| Formula | Symmetry | System | Functional | Remark | Result |
|---|---|---|---|---|---|
| PbHgLa$_{2}$Si$_{2}$(010) slab | Imm2, No. 44 | 4.6 Å thick | PBEsol | - | electronic density of states near the Fermi level (within about 0.2 eV) 0.536 states/eV per atom |
| MnCoSi | Pnma | (001) surface, 13.6 Å film | PBEsol | - | total magnetic moment per atom 1.2 μ_B/atom |
| SnHfSe$_{4}$ | C2/m, No. 12 | - | PET-OMAD-S (machine-learned potential) | doubtful: it includes the strain energy of another functional's geometry | formation energy per atom -0.8 eV per atom |
| ZrHfSe$_{2}$Te$_{2}$ | P2/m, No. 10 | two-dimensional structure, 2-layer-thick film | r2SCAN+D3(BJ) | - | workfunction 5.1 eV |
| GaLi$_{2}$ | Cmcm, No. 63 | neutral v$_{Li}$ (14-fold site), 36-atom host supercell | LDA | - | electronic density of states near the Fermi level (within about 0.4 eV) 0.263 states/eV per atom |
| Tl$_{2}$Cs$_{2}$Cl$_{3}$F$_{3}$ | R3m, No. 160 | Pb$_{Tl}$ (site 1 of 2), on 1 of 6 sublattice sites | r2SCAN | doubtful | net spin magnetization integrated over the cell 1 μ_B |
| Ga$_{2}$InAlO$_{6}$ | R3, No. 146 | - | SevenNet-0+D3(BJ) (machine-learned potential) | - | formation energy per atom -2.1 eV per atom |
| Ge4SSe7 | C2 | neutral S-on-Se antisite (site 3 of 4), 36-atom cell, from the pure elements | r2SCAN+rVV10 | doubtful: it includes the strain energy of another functional's geometry | formation enthalpy -0.2 eV |